First-principles data

Compound & Symmetry & System & Functional & Remark & Result \\
\hline
monoclinic trivanadium tetrasulfide (V$_{3}$S$_{4}$) & C2/m & without spin polarization & r²SCAN+rVV10 & - & density of electronic states g(E) within roughly 0.4 eV on either side of the Fermi level 0.783 states/eV per atom \\
orthorhombic tungsten oxide (W$_{3}$O$_{8}$) & Cmmm & (001) biaxial strain, ε = +0.75% & AM05 & - & density of electronic states g(E) within roughly 0.4 eV on either side of the Fermi level 0.319 states/eV per atom; strain energy 3.051 meV/atom; ⟨σ$_{∥}$⟩ (tension positive) 5.305 GPa \\
monoclinic hafnium titanium niobium nitride (HfTi$_{2}$Nb$_{3}$N$_{6}$) & C2/m & uniaxially strained by -2% along [001] & r2SCAN & - & density of electronic states g(E) within roughly 0.4 eV on either side of the Fermi level 0.404 states/eV per atom \\
Li2Fe2PAs & P4mm & spins alternating (110) planes & PBE & - & density of electronic states g(E) within roughly 0.4 eV on either side of the Fermi level 0.474 states/eV per atom; max. atomic spin moment m$_{s}$ 0.918 μB; ΔE relative to the FM-initialized calculation -16.66 meV per Fe atom \\
tetragonal tantalum ruthenium boride (Ta$_{3}$Ru$_{5}$B$_{2}$) & P4/mbm & - & r2SCAN & - & density of electronic states g(E) within roughly 0.4 eV on either side of the Fermi level 0.203 states/eV per atom \\
orthorhombic magnesium bismuth oxide (MgBi$_{2}$O$_{5}$) & Cmcm & at a pressure of 3 GPa & PW91 & - & density of electronic states g(E) within roughly 0.4 eV on either side of the Fermi level 0.294 states/eV per atom \\
orthorhombic Sn$_{6}$Te$_{5}$Se & Amm2 & - & LDA+SOC & - & density of electronic states g(E) within roughly 0.4 eV on either side of the Fermi level 0.141 states/eV per atom \\
orthorhombic Y-Cr-Fe compound YCr$_{5}$Fe$_{7}$ & Imm2 & (001) biaxial strain, ε = +2% & rSCAN & doubtful & density of electronic states g(E) within roughly 0.4 eV on either side of the Fermi level 0.818 states/eV per atom; spin polarization around the Fermi energy -0.26 %; max. atomic spin moment m$_{s}$ 2.611 μB \\
tetragonal Au-Bi compound AuBi & P4/mmm & - & LDA & - & density of electronic states g(E) within roughly 0.4 eV on either side of the Fermi level 0.424 states/eV per atom \\
cubic Mn-Cu-Zn compound Mn$_{3}$CuZn$_{4}$ & Im$\bar{3}$m & - & PBE & - & density of electronic states g(E) within roughly 0.4 eV on either side of the Fermi level 0.521 states/eV per atom; max. atomic spin moment m$_{s}$ 3.264 μB \\
tetragonal strontium tin telluride (Sr$_{3}$Sn$_{2}$Te$_{7}$) & I4/mmm & at a pressure of 2 GPa & r2SCAN & doubtful & density of electronic states g(E) within roughly 0.4 eV on either side of the Fermi level 0.292 states/eV per atom \\
hexagonal tantalum vanadium silicide (Ta$_{2}$V$_{3}$Si) & P6$_{3}$/mmc & (0001) biaxial strain, ε = +1.5% & PBE & - & density of electronic states g(E) within roughly 0.4 eV on either side of the Fermi level 1.077 states/eV per atom; strain energy 6.021 meV/atom; ⟨σ$_{∥}$⟩ (tension positive) 3.951 GPa \\